Calculations on A7 antimony ((0001) biaxial strain, ε = -0.5%) with revPBE+D3(BJ) yield an energy relative to the unstrained structure of 0.597 meV/atom and an average in-plane normal stress (+ tensile, − compressive) of -0.419 GPa. With MACE-MPA-0 (machine-learned potential), we obtain for In2GaAlO6 [No. 187] (+3% axial strain along [0001] at fixed cross-section) an energy relative to the unstrained structure of 8.408 meV/atom and a uniaxial stress (+ tensile, − compressive) of 7.447 GPa. With MACE-MPA-0+D3(BJ) (machine-learned potential), we obtain for B3P2As [No. 119] (+1% axial strain along [100] at fixed cross-section) an energy relative to the unstrained structure of 1.256 meV/atom and a uniaxial stress (+ tensile, − compressive) of 3.294 GPa. With r²SCAN, we obtain for sodium manganese dioxide (NaMnO2) [No. 2] (-0.5% uniaxial strain parallel to [001]) (remark: doubtful: it includes the strain energy of another functional's geometry) an energy relative to the unstrained structure of -0.523 meV/atom. Calculations on SnSi4C5 [No. 160] (+1.6% uniaxial strain parallel to [0001]) with MACE-MPA-0 (machine-learned potential) yield an energy relative to the unstrained structure of 3.677 meV/atom and a uniaxial stress (+ tensile, − compressive) of 6.270 GPa. With GGA-PBEsol, we obtain for NaSr2SiI [P4mm] (-1% uniaxial strain along [001]) an energy relative to the unstrained structure of 0.431 meV/atom and a uniaxial stress (+ tensile, − compressive) of -0.269 GPa. With PET-MAD-S 1.6 (machine-learned potential), we obtain for Rb2CaH4 [I4/mmm] (-1% biaxial strain in the (110) plane) an energy relative to the unstrained structure of 0.546 meV/atom and an average in-plane normal stress (+ tensile, − compressive) of -0.425 GPa. Calculations on Sr2RuSnO6 [No. 87] ((001) biaxial strain, ε = +1.6%) with MACE-MPA-0 (machine-learned potential) yield an energy relative to the unstrained structure of 4.418 meV/atom and an average in-plane normal stress (+ tensile, − compressive) of 3.249 GPa. With PET-OMAD-S (machine-learned potential), we obtain for InGaZnO4 [R3m] (+0.75% biaxial strain in the (0001) plane) an energy relative to the unstrained structure of 1.023 meV/atom and an average in-plane normal stress (+ tensile, − compressive) of 1.884 GPa. With GGA-PBEsol, we obtain for AlBN2 [No. 156] (biaxially strained by -2.4% in the (0001) plane, cell otherwise fixed) an energy relative to the unstrained structure of 18.83 meV/atom and an average in-plane normal stress (+ tensile, − compressive) of -15.97 GPa. With LDA, we obtain for Hg2ZnTe3 [No. 44] (+1% uniaxial strain parallel to [010]) an energy relative to the unstrained structure of 0.472 meV/atom and a uniaxial stress (+ tensile, − compressive) of 0.493 GPa. With MEAM (force field), we obtain for MnFe2Ni9 [Cmmm] (+3% biaxial strain in the (100) plane, other dimensions held) an energy relative to the unstrained structure of 24.50 meV/atom and an average in-plane normal stress (+ tensile, − compressive) of 10.76 GPa. Calculations on SnGeSi2O8 [No. 10] (+3% axial strain along [010] at fixed cross-section) with rigid-ion Morse (force field) yield an energy relative to the unstrained structure of 11.64 meV/atom and a uniaxial stress (+ tensile, − compressive) of 12.60 GPa. With GGA-PBE, we obtain for a two-dimensional structure of germanium selenide (GeSe) (in-plane ε_xx = ε_yy = +3%) an energy relative to the unstrained structure of 10.92 meV/atom and an average in-plane stress (tensile positive) of 1.237 N/m. With MACE-MPA-0 (machine-learned potential), we obtain for InScO3 [No. 156] (biaxially strained by +2.4% in the (11-20) plane, cell otherwise fixed) an energy relative to the unstrained structure of 11.05 meV/atom and an average in-plane normal stress (+ tensile, − compressive) of 5.515 GPa. With PBE+D3(BJ), we obtain for bismuth sulfide (Bi2S3) [No. 62] (+2% axial strain along [010] at fixed cross-section) an energy relative to the unstrained structure of 2.373 meV/atom and a uniaxial stress (+ tensile, − compressive) of 1.728 GPa.